When Fe3Ni8 [C2/m] is calculated with EAM (force field), the lowest optical phonon frequency at Γ (imaginary shown as negative) is 116.4 cm-1.